dissociation of adsorbed CF into C* and F* on Rh(211) by rev-vdW-DF2 -> dTS(C-F), breaking bond 1.89 angstrom, ν_imag of the transition state (magnitude, slab frozen) 306 1/cm, net charge on the adsorbate at the saddle point (Bader partitioning) -0.81 e, ΔE_ZPE‡ for the forward reaction -0.07 eV
surface-bound CH3NC(CH3)NCH2 on aluminum-terminated θ-CuAl2(001) by rev-vdW-DF2 -> zero-point energy change on adsorption (ΔZPE) 0.07 eV, Bader net charge Q_ads -1.77 e, ΔΦ_ads at an area of 1.46 nm² per adsorbate -0.84 eV, ω_max of the adsorbate (harmonic) 3071 1/cm
fcc Cu Σ9 (221)[1-10] symmetrical tilt grain boundary with O impurity, one impurity atom per 0.77 nm² by r²SCAN (remark: not checked against measurements) -> EFS^seg (interstitial site in bulk Cu, solute unmoved by the cleavage, negative = binding) -1.83 eV
a-InGaZnO (In:Ga:Zn = 3:1:2), O atom (neighbours In at 2.08 Å (which has 6 O), In at 2.14 Å (5 O), In at 2.15 Å (5 O), In at 2.63 Å (5 O); 2.65 Å from the defect) at an O vacancy (charge 0; the missing O was bonded to 3 In; nearest metals In at 1.8 Å, In at 1.8 Å, In at 2.1 Å, Ga at 3.6 Å and Zn at 3.7 Å), smeared by 1 eV, energy axis anchored to the peak position measured for ZnO by r2SCAN with half a core hole (remark: such values missed their lab check; a learned potential made the glass) -> X-ray absorption onset E_onset at the O K edge (0.25 Mb criterion) 530.84 eV, normalized first moment of the O K-edge XAS spectrum over 528–548 eV 538.17 eV, X-ray absorption peak energy Ep (O K edge, 1st of 3 peaks) 533.1 eV, E_peak (O K-edge XAS, 2nd of 3 peaks) 537.3 eV, O K-edge photoabsorption peak location (no. 3 of 3) 547.4 eV
isolated neutral He–Bi atom pair, lowest state found, E(AB) − E(A) − E(B) by scalar-relativistic ωB97M-V (remark: not checked against measurements) -> interatomic potential at 0.35 Å 779.4 eV, interatomic potential at 0.4 Å 553.9 eV, interatomic potential at 0.45 Å 403.0 eV, interatomic potential at 0.5 Å 299.9 eV
the aqueous cleavage of the Ga-O bond of Ga(OH)2(H2O)-OGa(OH)2(H2O) (a cluster model of Ga2O3) by oxalic acid, 3 further explicit waters, etchant at 1 mol/L, a path on which the metal first binds the new group by r2SCAN-D4/SMD//B3LYP-D4 (remark: this method missed its lab check; no saddle was found, so a constrained structure stands in for it; includes the metal's uptake of water; the metal may hold too few waters; forms with a further bridge, which can be much lower, were left out) -> ΔG(separated reactants → transition state 2) for forming the Ga–O bond at 25 °C -16.1 kJ/mol
CHC* → CH* + C* on Si-terminated tetragonal MoSi2(112) by harmonic transition-state theory on optB88-vdW//rev-vdW-DF2 (remark: the same calculation in rev-vdW-DF2 missed its lab check on barriers; a much lower path may exist) -> log10(kf/s⁻¹) at 200 °C -8.0, log10(kf/s⁻¹) at 300 °C -4.2, log10(kf/s⁻¹) at 400 °C -1.6
hcp Ru(0001) / 7 atomic planes of Ta-terminated rock-salt TaN(111) / 3 atomic planes of hcp Ru(0001) / fcc Cu(111) junction, listed from the bottom up, matched at 12:9:12:13 surface cells, strained by up to 1.4%, each crystal's close-packed rows turned from the last one's by 30° then 30° then 16° by r²SCAN (remark: an idealized interface; a lower structure may exist) -> interlayer spacing (between the TaN and the Ru) 2.25 Å, shortest N-Ru distance (between the TaN and the Ru) 3.68 Å, shortest Ta-Ru distance (between the TaN and the Ru) 2.48 Å
solid Ag(C9H27Si4)(C11H20N2) (C9H27Si4 has SMILES C[Si](C)(C)[Si-]([Si](C)(C)C)[Si](C)(C)C, C11H20N2 has SMILES CC(C)(C)n1[c-][n+](C(C)(C)C)cc1), 4 formula units per primitive cell of the P21/c molecular crystal by rev-vdW-DF2 (remark: this method missed its lab check on differences between like compounds; this functional's sublimation energies depend on the pseudopotentials) -> static-lattice sublimation energy 160.0 kJ/mol, approximate solid-to-gas enthalpy change at 298 K (static energy change − 2RT) 155.1 kJ/mol, negative of the intermolecular lattice energy 165.7 kJ/mol, negative of the intramolecular strain energy in the crystal -5.7 kJ/mol
dissociation step [SnF(H2O)3]⁺ = [SnF(OH)(H2O)2] + H⁺ (aqueous) by ωB97M-V/C-PCM//B3LYP-D4 with no outer waters and a literature proton hydration energy (remark: the same calculation in ωB97M-V/SMD missed its lab check) -> ionisation constant pKa at 25 °C -1.4
neutral Si–N hydrolysis of Si(NH2)3-NHSi(NH2)3 (Si3N4 cluster model) in water, neat H₂O, associative path, 3 added explicit H₂O by LC-ωPBE-D3(BJ)/SMD//B3LYP-D4 (remark: this method missed its lab check; the change with temperature is unreliable; ωB97M-V's Si-N barriers are far below those from measured etch rates) -> common logarithm of the transition-state theory (TST) rate per bond per second in pure water at 80 °C 1.2, common logarithm of the transition-state theory (TST) rate per bond per second in pure water at 160 °C 1.6
reaction Ti(N(CH3)2)3(Cp)* → Ti(N(CH3)2)2(Cp)* + N(CH3)2* on Al-terminated γ-TiAl(110) by optB88-vdW//rev-vdW-DF2 (remark: this method puts whole depositions too far uphill) -> ΔrE for separately adsorbed species -1.52 eV
SiF2 adsorbed on the Si/Ti termination of Ti5Si3(0001) by rev-vdW-DF2 (remark: the program warned about an electronic state) -> closest F(ads)–Ti(surf) contact 2.17 angstrom, closest Si(ads)–Ti(surf) contact 2.43 angstrom, F–Si bond length in the adsorbate 1.73 angstrom
clean (100)-oriented TiN surface, reaction Mo(PhEt)2 → C16H19Mo* + H* (by C-H scission, on the surface's metal atoms; Mo(PhEt)2 = bis(ethylbenzene)molybdenum) at a full inhibitor layer of 3-hexyne (bound by hexyne → C6H9* + ½ H2; 2.8 per nm²), less one molecule per cell,, A = 1.78 nm² per cell by rev-vdW-DF2//r2SCAN+rVV10 (remark: not checked against measurements; a structure isn't fully relaxed; an unconfirmed saddle) -> TS energy relative to separated reactants 0.67 eV, ΔETS, inhibited minus uninhibited surface, each at its best site 0.48 eV
2H-molybdenum disulfide in P6_3/mmc, Mn dopant on a Mo site by r2SCAN+rVV10 with HSE06 band edges (remark: this method missed its lab check on levels) -> ZPL energy for hole capture by the -1 charge state 0.85 eV, relaxation energy E_rel (hole capture, initial charge -1) 0.08 eV, luminescence band width at 300 K for capture of a hole by the defect with charge -1 0.15 eV
unsupported (011) nanosheet comprising 8 cationic layers of m-ZrO2 (P21/c), 1 substitutional (NH)_O per 38 Å² of each surface by r2SCAN+rVV10 (remark: not checked against measurements; sensitive to the arrangement of H; the k-mesh can miss a band edge) -> bulk-referenced electron affinity (average of the two surfaces) 2.19 eV
amorphous HfO2 surface with an F coverage of 6.7 nm⁻², reaction HfBr* + 3 F* → Hf vacancy + HfF3Br(g) at a top Hf atom (originally bonded to 5 F and 1 O), surface area of 1.19 nm² per cell by rev-vdW-DF2//r2SCAN+rVV10 (remark: not checked against measurements; one patch of a glass that a learned potential made; the surface is metastable, as it has a lower form) -> etch product desorption energy 3.43 eV
α-cristobalite SiO2(101), θ(F) = 4.9 nm⁻², top Si atom (originally bonded to 3 O and 1 F) carrying 1 acac (the surface has 1 F fewer), surface area of 1.63 nm² per cell by r2SCAN+rVV10 -> Bader partial charge on the silicon atom 3.37 e, total net charge on the ligands (Bader) -0.80 e, outward relaxation of the Si atom 0.20 angstrom, minimum Si-surface bond length 1.64 angstrom, remaining surface coordination of the Si atom, ligands excluded 3
thermally activated (plasma-free) ALD of Al3Ti on Al3Ti(110) with Al termination, exposures in the order Ti(C6H6)2, AlCl3, H2, doses: 10 Pa for 2 s then 100 Pa for 10 s then 100 Pa for 10 s, with 5 s purges by a mean-field microkinetic model on rev-vdW-DF2 (worse than guessing on published processes) (remark: this model missed its lab check; the model has no sink for the precursor's carbon, so any that stays limits growth; saturation is unsure, as dense layers rebuild the surface; no growth of Al3Ti, with solid TiC favoured; that may be false, as this functional puts deposition too far uphill; the lack of growth may be false, as a ligand can't leave in the model) -> net growth per cycle (GPC) of Al at 100 °C 0.00 atoms/nm², net growth per cycle (GPC) of Ti at 100 °C 0.00 atoms/nm²
shorted MIM capacitor with a wurtzite AlN(0001) dielectric and Al(111) electrodes, 6-cation-layer film, fcc Al electrodes strained to the film's lattice, monodomain, sharp interfaces by PBEsol on r2SCAN+rVV10 geometries (remark: the same calculation in r2SCAN+rVV10 missed its lab check; the film is so thin that its interfaces distort its middle; an electrode reconstructed; includes any change in the interface's bonding) -> change in electron Schottky barrier height on polarization reversal (P away from minus toward the electrode) -0.08 eV
an O vacancy near the interface of amorphous HfO2 on amorphous In3GaZn2O8, 6.4 Å into the amorphous In3GaZn2O8 from interface 1 by HSE (remark: one site in one model; a metastable level; the glass itself may hold the carrier; this method missed its lab check) -> E(+1/0) − EV, with EV of amorphous In3GaZn2O8 1.93 eV
isolated neutral Ni–Zn atom pair, lowest state found, E(AB) − E(A) − E(B) by scalar-relativistic LDA (remark: not checked against measurements) -> interatomic potential at 0.6 Å 688.7 eV, interatomic potential at 0.7 Å 408.0 eV, interatomic potential at 0.8 Å 244.7 eV, interatomic potential at 0.9 Å 146.3 eV, interatomic potential at 1 Å 88.65 eV, interatomic potential at 1.1 Å 53.60 eV
BH2(NH3)(g) dissociating to BH2(g) and NH3(g) by B2GP-PLYP-D3(BJ)//ωB97X-D3(BJ) (remark: not checked against measurements) -> bond dissociation energy (BDE) at 0 K 1.24 eV
a-Cu65C35, quenched from the melt by LDA on PBEsol geometries (remark: some light atoms bonded to each other; not fully relaxed; a learned potential made the glass) -> density of states at the Fermi level 0.21 states/(eV atom)
B2 RuAl in Pm-3m, Mn on Al's site by RPBE (remark: not checked against measurements) -> defect relaxation volume -0.8 Å^3, local magnetic moment on the solute atom 2.6 μB, change in total magnetic moment due to the defect 2.2 μB, slope of the defect formation energy versus biaxial strain in the (001) plane (tensile positive) 10 meV/%, strain coefficient of the formation energy for uniaxial stress along [100], tension positive 4 meV/%
O vacancy in amorphous In–Ga–Zn–O with a cation ratio In:Ga:Zn of 4:1:1, averaged over sites by r²SCAN (remark: a learned potential made the glass; not checked against measurements; the RPA puts such levels lower in energy; leaves out sites that trap nothing, so probably too deep for the whole film; some of its traps are shallow in r2SCAN, and may ionise in a larger cell) -> transition level (2+/0) below Ec -0.57 eV, energy of the conduction band minimum relative to the (+2/0) transition level, after any downhill hop at each charge -0.78 eV, (+2/0) level depth below EC, both charge states fixed at one site -0.39 eV
F on O's site in amorphous InGaZnO4 of low density (5.24 g/cm³), at an O site originally bonded to Ga at 1.84 Å, Ga at 1.84 Å, Zn at 2.04 Å by r²SCAN (remark: a learned potential made the glass; not checked against measurements; one site in one model; in a larger cell the conduction band may take its electrons; the ion has left its site, so it's more like an interstitial near a neutral vacancy) -> transition level (+/-) below Ec -0.61 eV
pseudomorphic Zn on Mo(110), 1 monolayer by r2SCAN+rVV10 -> WF 4.47 eV, min. distance, first deposited layer to substrate molybdenum atoms 2.66 angstrom, atoms-in-molecules (AIM) charge per atom of the first layer -0.09 e, top-layer spin magnetic moment per atom (Hirshfeld, absolute value) 0.00 μB
reaction NiO(Cp)* → NiO* + (Cp)* on Ni(111) by rev-vdW-DF2 (remark: this method missed its lab check) -> forward barrier Ea,fwd, referenced to the adsorbed reactant 0.46 eV
H12Si108 model of a-Si:H with 10% H, one NO molecule, energetically preferred site in one glass model, centered 2.74 Å from the nearest atom of the unperturbed network, closest approach O–H at 2.59 Å by r2SCAN on r2SCAN+rVV10 geometries (remark: not checked against measurements; a learned potential made the glass; the search can miss sites where the gas takes an electron or reacts; for the intact gas, which may also react with the glass) -> insertion energy (from the gas phase, negative when bound) -0.19 eV
Ru monomer on bare IrO2(110), non-reacted adsorption configuration by RPBE (remark: the same calculation in r2SCAN+rVV10 missed its lab check; may include a change of the surface itself; the thin slab distorts) -> atomic binding energy to the surface, referenced to the atom in vacuum (positive if bound) 3.40 eV
Li-In co-doped wurtzite ZnO with 16.7% Li and 16.7% In on the cation sites, cell and ions relaxed to zero stress, single Zn32Li8In8O48 SQS cell by GGA-PBEsol (remark: not checked against measurements; the gap is narrow, which makes responses unsure) -> stiffened longitudinal acoustic velocity along c 5.31 km/s